At the PBEsol level, the (111) facet of diamond cubic Si (12.6 Å film, hydrogen-capped) shows a film thickness t between the outermost non-hydrogen atom centers of 10.15 Å and a smallest separation between two non-hydrogen atoms of 2.347 Å.
At the PBE level, the (11-20) surface of Si3GeSn2 (space group P3m1) (4.2 Å film, hydrogen-capped) shows a film thickness t between the outermost non-hydrogen atom centers of 2.224 Å and a smallest separation between two non-hydrogen atoms of 2.361 Å.
According to PBEsol, the (10-10) facet of hexagonal Ge1 Sn1 (space group P63mc, no. 186) (11.2 Å film, hydrogen-capped) has a film thickness t between the outermost non-hydrogen atom centers of 8.611 Å and a smallest separation between two non-hydrogen atoms of 2.626 Å.
At the PBEsol level, the (11-20) facet of trigonal Ge3 Si2 Sn1 (space group P3m1, no. 156) (4.1 Å film, hydrogen-capped) shows a film thickness t between the outermost non-hydrogen atom centers of 2.145 Å and a smallest separation between two non-hydrogen atoms of 2.389 Å.
According to PBE, the (10-11) facet of 2H-Ge (7.8 Å film, hydrogen-capped) has a film thickness t between the outermost non-hydrogen atom centers of 7.541 Å and a smallest separation between two non-hydrogen atoms of 2.467 Å.
At the PBEsol level, the (010) surface of SnSi2 (space group Imm2) (6.1 Å film, hydrogen-capped) shows a film thickness t between the outermost non-hydrogen atom centers of 4.005 Å and a smallest separation between two non-hydrogen atoms of 2.343 Å.
According to r2SCAN, the (10-10) facet of wurtzite SiC (10.7 Å film, hydrogen-capped) has a film thickness t between the outermost non-hydrogen atom centers of 8.828 Å and a smallest separation between two non-hydrogen atoms of 1.869 Å.
At the PBE level, the (100) surface of SiGe (space group Pnma) (9.8 Å film, hydrogen-capped) shows a film thickness t between the outermost non-hydrogen atom centers of 7.301 Å and a smallest separation between two non-hydrogen atoms of 2.373 Å.
At the PBEsol level, the (100) facet of tetragonal Si5 Sn1 (space group I-4m2, no. 119) (7.9 Å film, hydrogen-capped) shows a film thickness t between the outermost non-hydrogen atom centers of 6.114 Å and a smallest separation between two non-hydrogen atoms of 2.342 Å.
At the PBEsol level, the (010) facet of monoclinic Ge1 Si1 Sn1 (space group Cm, no. 8) (4.2 Å film, hydrogen-capped) shows a film thickness t between the outermost non-hydrogen atom centers of 2.504 Å and a smallest separation between two non-hydrogen atoms of 2.341 Å.
According to PBEsol, the (111) facet of alpha-Sn (space group Fd-3m, no. 227) (11.3 Å film, hydrogen-capped) has a film thickness t between the outermost non-hydrogen atom centers of 8.350 Å and a smallest separation between two non-hydrogen atoms of 2.812 Å.
According to PBEsol, the (100) facet of orthorhombic Ge2 Si3 Sn1 (space group Imm2, no. 44) (4.0 Å film, hydrogen-capped) has a film thickness t between the outermost non-hydrogen atom centers of 2.133 Å and a smallest separation between two non-hydrogen atoms of 2.373 Å.
At the PBEsol level, the (110) facet of tetragonal Ge2 Si1 Sn1 (space group I-42d, no. 122) (4.1 Å film, hydrogen-capped) shows a film thickness t between the outermost non-hydrogen atom centers of 2.163 Å and a smallest separation between two non-hydrogen atoms of 2.386 Å.
At the r2SCAN level, the (11-20) facet of trigonal Ge1 Si4 Sn1 (space group P3m1, no. 156) (6.1 Å film, hydrogen-capped) shows a film thickness t between the outermost non-hydrogen atom centers of 4.265 Å and a smallest separation between two non-hydrogen atoms of 2.343 Å.
At the PBEsol level, the (11-20) facet of trigonal Si1 Sn3 (space group P3m1, no. 156) (6.6 Å film, hydrogen-capped) shows a film thickness t between the outermost non-hydrogen atom centers of 4.556 Å and a smallest separation between two non-hydrogen atoms of 2.586 Å.
According to PBE, the (110) surface of C (space group Fd-3m) (5.1 Å film, hydrogen-capped) has a film thickness t between the outermost non-hydrogen atom centers of 3.741 Å and a smallest separation between two non-hydrogen atoms of 1.524 Å.
According to PBE, the (11-20) facet of rhombohedral Ge3 Sn1 (space group R3m, no. 160) (4.2 Å film, hydrogen-capped) has a film thickness t between the outermost non-hydrogen atom centers of 2.173 Å and a smallest separation between two non-hydrogen atoms of 2.463 Å.
At the PBE level, the (100) surface of Ge2Si (space group Pmn21) (6.0 Å film, hydrogen-capped) shows a film thickness t between the outermost non-hydrogen atom centers of 3.990 Å and a smallest separation between two non-hydrogen atoms of 2.410 Å.
At the r2SCAN level, the (100) surface of Si5C (space group I-4m2) (3.6 Å film, hydrogen-capped) shows a film thickness t between the outermost non-hydrogen atom centers of 2.772 Å and a smallest separation between two non-hydrogen atoms of 1.897 Å.
At the PBEsol level, the (11-20) facet of wurtzite SnC (5.3 Å film, hydrogen-capped) shows a film thickness t between the outermost non-hydrogen atom centers of 3.539 Å and a smallest separation between two non-hydrogen atoms of 2.158 Å.
According to PBE, the (100) facet of orthorhombic Si1 Sn1 (space group Pmma, no. 51) (4.3 Å film, hydrogen-capped) has a film thickness t between the outermost non-hydrogen atom centers of 2.354 Å and a smallest separation between two non-hydrogen atoms of 2.359 Å.